DFT results

Crystal & Symmetry & System & Method & Remark & Result \\
\hline
WOCl4 adsorbed on Si-terminated tetragonal WSi2(112) precovered with 5.6 I per nm² & - & 1.24 nm² cell & r²SCAN+rVV10//rev-vdW-DF2 & the same calculation in rev-vdW-DF2 missed its lab check on clean surfaces; the surface itself rearranges; the layer rearranges into a higher form than its reference, and a lower one may exist; the layer has a lower arrangement that the search missed; may include a further rebuilding of the surface & adsorption energy (negative if bound) -1.01 eV \\
gas-phase dissociative electron attachment e⁻ + YH(NMe2)2 → YH(NMe2)⁻ + NMe2 & - & - & r²SCAN-D4//ωB97X-D3(BJ) & not checked against measurements & thermochemical threshold energy at 0 K 2.87 eV \\
monoclinic ZrO2 & P21/c & Sc on Zr's site next to Ta on Zr's site, charge 0, atom: Ta with 7 O at 1.94 to 2.24 Å, part of the defect & HSE06 ΔSCF on r²SCAN geometries & such values missed their lab check, which had only other elements; the frozen core may make Ta's shifts 10 to 20% too large & core-level Ta 4f binding-energy shift (relative to Ta on Zr's site at charge +1) -0.25 eV \\
germanium substituting for hafnium near the interface of amorphous HfO$_2$ on amorphous SiO$_2$ & - & 0.1 Å into the amorphous HfO2 from interface 2, at a site bonded to 7 O & TASK & one site in one model; includes a wider rearrangement of the stack; involves a charge at which the stack's own anions bond to each other; not converged with the cell's size; the same calculation in HSE06 missed its lab check & effective correlation energy U (charge +1) -1.42 eV \\
unsupported ultrathin film of rutile-phase TiO$_2$ (P42/mnm) consisting of 6 cation planes parallel to (110) & - & 2×1 cell, bare, doped with 1 Ca for Ti and 1 O vacancy per 38 Å² cell, dopants in the second cation layer & r²SCAN+rVV10 & not checked against measurements; includes a move of the O vacancy to the surface & solution energy (taking up rock-salt CaO and giving off rutile TiO2) 1.673 eV per Ca; change on doping in the vacuum-level step (face near the dopants minus far face) -0.31 eV \\
Pca2₁ ZrO$_2$ with Y on 3.12% and V on 3.12% of the cation sites & - & stress-free, one quasi-random Zr30YVO64 cell, lowest unconstrained path found for polarization reversal in 32 formula units & DFT-LDA & not checked against measurements & switching barrier 15.3 meV per formula unit \\
bare Ge(100), with buckled dimers (p(2×2)) & - & surface Ge atom (bonded to 3 Ge, and to Mg of the adsorbate; 0.3 Å below the adsorbate-free surface's top heavy atom) beside intact adsorbed MgCp2, coverage 0.78 per nm² & r²SCAN+rVV10 & partly dissociated, with a bond stretched by over 18% & shortest bond length Ge-Ge 2.46 Å; longest bond length Ge-Ge 2.49 Å; bond length Ge-Mg (to the adsorbate) 2.57 Å \\
TaP & I41md & free-standing 2.85 nm thick (001) film, 20 atomic layers, unlike faces with the top one Ta-terminated, 300 K, current along the less conductive in-plane <100> axis & r2SCAN meta-GGA & not checked against measurements; magnetic here, unlike the bulk, perhaps spuriously; functionals differ widely on its moments & ballistic conductance per width (Fermi level shifted by -0.2 eV) 11.8 G₀/nm; ballistic conductance per width (Fermi level shifted by -0.1 eV) 9.98 G₀/nm; ballistic conductance per width (Fermi level shifted by +0.1 eV) 5.30 G₀/nm; ballistic conductance per width (Fermi level shifted by +0.2 eV) 4.79 G₀/nm \\
anatase TiO$_2$ & - & Cr-for-Ti substitution, charge +1, spin 1/2, about Cs symmetry, nucleus: Ti with 6 O at 1.87 to 2.02 Å, 3.0 Å from the atom with the most spin, mean of 2 alike & HSE06 hybrid DFT & - & net spin on the atom (in its Voronoi cell) 0.007 electrons; net s spin on the atom (in its PAW sphere) 0.002 electrons; net p spin on the atom (in its PAW sphere) 0.002 electrons; net d spin on the atom (in its PAW sphere) 0.005 electrons \\
InGaZnO4 & P2/m & Li on Zn's site next to Zn on Ga's site, Ga and Zn ordered in rows, charge -1, spin 1/2, about C1 symmetry, nucleus: Zn with 5 O at 1.98 to 2.24 Å, part of the defect, 2.01 Å from the atom with the most spin & HSE06 hybrid DFT & the isotropic part lacks core polarization & principal ⁶⁷Zn hyperfine value (smallest in size) -14.5 MHz; principal ⁶⁷Zn hyperfine value (middle in size) -14.7 MHz; principal ⁶⁷Zn hyperfine value (largest in size) -16.5 MHz \\
Ge3≡Ge• dangling bond near the GeO$_2$/Ge(001) interface & - & 1.5 Å into the Ge from interface 2, total charge 0, reaction: Ge-H + H′2 → Ge-H′ + HH′ & RPBE & one path at one site in one model; not checked against measurements & energy of the initial state relative to the neutral passivated site alone and H2 in the gas 0.61 eV; energy of the transition state relative to the neutral passivated site alone and H2 in the gas 2.27 eV; energy of the final state relative to the neutral passivated site alone and H2 in the gas 0.63 eV \\
Al(CH$_3$)Cl$_2$ adsorbed on the Rh(100) surface & - & - & optB88-vdW//rev-vdW-DF2 & the same calculation in rev-vdW-DF2 missed its lab check on binding energies; some starts fell apart, so it may be short-lived & harmonic free energy of adsorption at 10 Pa (200 °C) -1.01 eV; harmonic free energy of adsorption at 10 Pa (300 °C) -0.75 eV; harmonic free energy of adsorption at 10 Pa (400 °C) -0.49 eV \\
SiH2I adsorbed on Si-terminated PtSi(011) (axes b < a < c) precovered with 3.8 CH3 per nm² & - & 1.58 nm² cell & rev-vdW-DF2 & - & net Bader charge on the adsorbate -0.09 e; work function change on adsorption 0.09 eV; highest harmonic wavenumber of the adsorbate 2146 cm-1 \\
amorphous InGaZnO_x (In/Ga/Zn molar ratio 2/3/1) & - & O atom (neighbours Ga at 1.81 Å (which has 3 O), Ga at 1.88 Å (4 O), Ga at 2.07 Å (4 O); 1.85 Å from the defect) at an O vacancy holding one H (charge 0; as H on metal; the missing O was bonded to 1 In and 2 Ga; nearest metals Ga at 1.7 Å, In at 2.2 Å, Ga at 2.4 Å, Ga at 3.4 Å and Ga at 3.8 Å) & LAK on r²SCAN geometries & a learned potential made the glass; this form is never the stable one in HSE06 & net s spin on the atom (in its PAW sphere) 0.007 electrons; net p spin on the atom (in its PAW sphere) 0.070 electrons \\
SiBrCl$_2$* → SiBrCl* + Cl* elementary reaction on Si-terminated ZrSi$_2$ ((021) facet, axes c < a < b) & - & - & harmonic transition-state theory on rev-vdW-DF2 & this method missed its lab check on barriers; the barrier may be too low, as DFT didn't follow the whole path & log10 of the forward rate constant in s⁻¹ (200 °C) 10.2; log10 of the forward rate constant in s⁻¹ (300 °C) 10.6; log10 of the forward rate constant in s⁻¹ (400 °C) 10.9; log10 of the backward rate constant in s⁻¹ (300 °C, per site at unit coverages) 4.5 \\
Ruddlesden-Popper Sr4Ti3O10 with 2 Sn for Ti in 2 formula units & - & lowest arrangement found, stress-free, space group P21/c, the ideal Ruddlesden-Popper cell's axes a ≤ b, single domain at 0 K and fixed strain & DFT-LDA & the same calculation in r2SCAN+rVV10 missed its lab check; the Ruddlesden-Popper cell can't hold tilts that may lower it; functionals give different space groups & permittivity between fields of ±1 MV/cm (along b) 85.8; polarization induced by 1 MV/cm (along b) 7.50 μC/cm²; energy density stored at 1 MV/cm (along b) 3.52 J/cm³ \\
HCOOH on the (110) surface of molybdenum precovered with 1.7 C$_6$H$_6$ species per nm² & - & 1.75 nm² cell & RPBE//rev-vdW-DF2 & the same calculation in rev-vdW-DF2 missed its lab check on clean surfaces & adsorption energy (negative if bound) -0.55 eV \\
gas-phase abstraction Ti(CH3)2Cp2 + Cl → Ti(CH2)(CH3)Cp2 + HCl & - & - & PBE0-D3(BJ)//ωB97X-D3(BJ) & the same calculation in ωB97M-V missed its lab check on transition metals' reaction enthalpies & reaction enthalpy at 298 K -32.8 kJ/mol \\
SiBr$_2$CH$_3$* → SiBrCH$_3$* + Br* on the Si-terminated (10$\bar{1}$1) surface of hexagonal MoSi$_2$ & - & - & optB88-vdW//rev-vdW-DF2 & the same calculation in rev-vdW-DF2 missed its lab check; no saddle, as the path falls straight to the products & energy of the proposed path's top above the adsorbed reactant 0.09 eV \\
free-standing (011) slab of polar orthorhombic (Pca21) HfO$_2$ with 8 cation layers & - & polar axis c, 1×2 cell, with 1 × (F⁻ added on the positive face and O replaced by F on the negative face) per 74 Å² cell & one-shot HSE06 on r²SCAN+rVV10 orbitals and geometries & not checked against measurements; includes the effect of the field from its faces' net charge; the bare film is only metastable & energy change from the bare film (per pair of charges put on the faces, taking up HF and giving off H2O, negative if favorable) -4.687 eV \\
SiO2 on Si3N4 & - & Si atom (bonded to 4 N at 1.66 to 1.74 Å; 3.1 Å from the defect's centre; 6.8 Å into the amorphous Si3N4 from the other interface) at an N vacancy (charge -3; 4.6 Å into the amorphous Si3N4 from the interface) in a stack & r²SCAN ΔSCF on HSE06 geometries & atoms' shifts narrowly missed their lab check; one small model of the interface; atoms move off their sites; the frozen core made Si's shifts 12% too large in test molecules & core-level Si 2p binding-energy shift (relative to the same atom without the defect) -2.99 eV \\
HCHO* → CH$_2$* + O* on Ru(0001) at a precoverage of 1.3 COD per nm² & - & 1.59 nm² cell, cod: 1,5-cyclooctadiene & harmonic transition-state theory on rev-vdW-DF2 & this method missed its lab check on clean surfaces' barriers; any barrier to entering the layer is left out & log10 of the reaction probability per collision from the gas (300 °C, if the layer doesn't block it) 0.0 \\
amorphous In$_2$O$_3$ & - & In atom (bonded to 5 O; to 6 O without the defect; 3.90 Å from the defect) at interstitial H (charge -1; as a hydroxyl; nearest metals In at 2.6 Å, In at 2.7 Å, In at 2.7 Å, In at 2.8 Å and In at 2.9 Å) & r2SCAN meta-GGA & such values missed their lab check, which had only other elements; a learned potential made the glass; it may ionize in a larger cell; metals trap two of the electrons, and in HSE06 such forms are almost never as stable as charge +1; includes a lasting rearrangement of the glass & quadrupole coupling C_Q of ¹¹⁵In 169 MHz; field-gradient asymmetry η 0.34 \\
wurtzite GaN & P63mc & Zn on Ga's site next to a vacancy of Ga, net spin 3 μB at charge -1 and 2 μB at charge -2 & DD-r²SCAN & the spin is unsure; the pair isn't bound at some charges & transition level above valence band (-1/-2) 1.95 eV; transition level below conduction band (-1/-2) 1.74 eV \\
P42/nmc tetragonal Hf$_{0.25}$Zr$_{0.75}$O$_2$ containing 3.12% titanium on the metal sites & - & stress-free, one quasi-random Zr24Hf7TiO64 cell & DFT-LDA & not checked against measurements & mean optical permittivity 5.55 \\
initially bare Si(111), with adatoms and rest atoms (2×2), after adsorbing 7.8 Cl per nm² & - & 1.53 nm² cell & r²SCAN+rVV10 & a rebuilt layer, which a real surface needn't reach; this method missed its lab check on level shifts & shift of the vacuum level from the unmodified surface (against the potential deep in the slab) 0.82 eV \\
monoclinic HfO$_2$(010) sandwiched between W(110) electrodes with 5.6 additional O atoms/nm² & - & O atom (bonded to 1 Hf at 2.06 Å and 3 W at 2.08 to 2.19 Å; 2.9 Å from the defect's centre; 1.3 Å outside the electrode's outer plane) at C on O's site (1.5 Å outside the electrode's outer plane) in a stack & PBEsol ΔSCF on r²SCAN geometries & atoms' shifts narrowly missed their lab check; one small model of the interface; the shift's zero is unsure by a few tenths of an eV & core-level O 1s binding-energy shift (relative to the mean line 3 to 5.5 Å from the metal in the monoclinic HfO2(010) without the defect) 0.53 eV; initial-state part of the O 1s shift (relative to the mean line 3 to 5.5 Å from the metal in the monoclinic HfO2(010) without the defect) 1.21 eV; final-state (screening) part of the O 1s shift (relative to the mean line 3 to 5.5 Å from the metal in the monoclinic HfO2(010) without the defect) -0.68 eV \\
clean C54-TiSi$_2$(001) & - & C atom (in C6MoO5; bonded to Mo, and to 2 Si and 2 Ti of the surface) of reacted Mo(CO)6 (split into C6MoO5 (on Si and Ti) and O (on Si and Ti)), coverage 0.64 per nm² & r²SCAN on r²SCAN+rVV10 geometries & the thin slab distorts; the surface is metastable, as it has a lower form; other products may be lower & Bader charge of C (ground state) -2.18 e; Bader charge of C (with the core hole, counting its charge) -2.07 e; adsorbate's gain of Bader electrons with the core hole (which overstates the charge transfer) 0.74 \\
GaAs & No. 216 & substitutional Cr on the Ga site at a perfect screw dislocation, Burgers vector 1/2⟨110⟩, line along ⟨110⟩, core structure: glide set, reconstructed with a double period, one defect per 16.0 Å of line & HSE06 on r²SCAN geometries & not checked against measurements & most stable charge state (at the core, Fermi level at mid-gap) -1 e; most stable charge state (in the bulk, Fermi level at mid-gap) -1 e; transition level above the bulk valence band (0/-1, at the core) 0.39 eV; transition level above the bulk valence band (+1/0, in the bulk) 0.09 eV; transition level above the bulk valence band (0/-1, in the bulk) 0.62 eV \\
reaction Ni(dmap)2* → Ni(CH3N(CH3)CHCH(CH3)O)(dmap)* + H* on Ni/Si-terminated NiSi(111) precovered with 7.8 Ni per nm² & - & 1.54 nm² cell, dmap: 1-dimethylamino-2-propoxide & RPBE//rev-vdW-DF2 & the clean surface was searched harder than the layer; it binds differently on the clean surface & energy of the transition state less that on the clean surface, both relative to the gas 1.09 eV \\
(101) surface of α-cristobalite SiO$_2$ with 4.9 Q³ silanols/nm² & - & band of the skeletal bend at Al bonded to C and three O (mixed with the rock of CH3 bonded to C; one mode per cell) at the reacting site after the step O-SiMe3* + [AlMe2(OiPr)]2 → O-Al2Me3(OiPr)2* + SiMe4 (earlier: SiMe3(NMe2) binds at O-H and loses NMe2 as HNMe2), 1.6 nm² cell & r²SCAN+rVV10 & not checked against measurements; the product may have lower forms; less sure, as it couples to atoms that were held & infrared intensity (per cell, field normal to the surface) 0.0 km/mol \\
initially bare bixbyite Y2O3(111), after replacing 3.1 O per nm² by 2 Br each & - & reaction O(surface) + 2 HBr(g) → 2 Br(surface) + H2O(g), 1.94 nm² cell & HSE06//r²SCAN+rVV10 & not checked against measurements; a rebuilt layer, which a real surface needn't reach & mean reaction energy (from zero up to this coverage) -2.86 eV; mean reaction energy (from 1.5 per nm² up to this coverage) -2.18 eV \\